DFT results

DFT-PBEsol gives In3As2Sb (No. 119) an energy of formation of -0.15 eV/atom.
SevenNet-l3i5 (machine-learned potential) gives neutral Ge_{i} in Ge3Si5 (No. 156) (32-atom cell, Ge-rich growth conditions) a defect formation energy of 2.02 eV.
optB88-vdW predicts that neutral V_{P} in PtPBr (No. 156) (periodic cell with 27 atoms) has a density of states within about 0.4 eV of the Fermi level of 0.350 states/eV per atom.
PW91 gives a (110) film of AlN (about 11 Å thick, with Sc for the outermost Al) an ionization energy of 3.46 eV.
DFT-PBE gives P_{Te} in CuBiOTe (No. 129) (1 out of 8) a density of states within about 0.4 eV of the Fermi level of 0.180 states/eV per atom.
PBE0@PBE predicts that LaY2NbO7 (Cmcm) has a computed band gap of 5.65 eV.
PBE+D3(BJ) gives Bi3SbTe6 (No. 8) (remark: doubtful: the gap is so narrow that the bands may be crossed or inverted) a computed smallest direct gap of 0.135 eV.
DFT-PBEsol predicts that neutral V_{In} in stannite CuZn2InSe4 (32-atom supercell, referenced to the pure elements) has a defect formation energy of 3.05 eV.